Computed values

W₂GeSi₃ (space group #129)
functional: PET-OMAD-S (machine-learned potential)
formation energy from the elements: -0.32 eV per atom